formula & symmetry & method & bare intraband plasma frequency ħω_p [eV] & lowest bare plasma energy over all polarisations [eV] & lowest-energy plasmon [eV] & plasmonic FOM (−Re ε/Im ε) at 633 nm & opaque-surface solar absorptance α$_{sol}$ [%] & daylight transmission at 10 nm thickness [%] \\
\hline
Sr3Pd4Al7 & C2/m & DFT-r2SCAN & 3.63 & 2.85 & 12.51 & 0.50 & 37 & 38 \\